{"compound": "Sn4AgSe5", "space_group": "I4/m", "method": "PET-OMAD-S (machine-learned potential)", "shear modulus (Hill average) [GPa]": 18.46, "Young's modulus (Hill average) [GPa]": 49.77, "elastic constant C11 [GPa]": 96.20, "elastic constant C12 [GPa]": 40.48, "elastic constant C13 [GPa]": 24.49, "elastic constant C33 [GPa]": 118.6}
{"compound": "Cu2CaAs2", "space_group": "P4/nmm", "method": "SevenNet-0 (machine-learned potential)", "shear modulus (Hill average) [GPa]": 12.81, "Young's modulus (Hill average) [GPa]": 36.55, "elastic constant C11 [GPa]": 104.5, "elastic constant C12 [GPa]": 65.48, "elastic constant C13 [GPa]": 72.38, "elastic constant C33 [GPa]": 116.4}
{"compound": "Mo3W2S4Se6", "space_group": "Cm", "method": "PET-OMat-S+D3(BJ) (machine-learned potential)", "shear modulus (Hill average) [GPa]": 35.16, "Young's modulus (Hill average) [GPa]": 87.09, "Poisson's ratio (Hill average)": 0.238}
{"compound": "AuLa4Br5", "space_group": "C2/m", "method": "PET-OMat-S (machine-learned potential)", "shear modulus (Hill average) [GPa]": 9.54, "Young's modulus (Hill average) [GPa]": 24.29, "Poisson's ratio (Hill average)": 0.273, "longitudinal speed of sound in a polycrystal [km/s]": 2.370, "transverse speed of sound in a polycrystal [km/s]": 1.325, "elastic Debye temperature [K]": 134.0}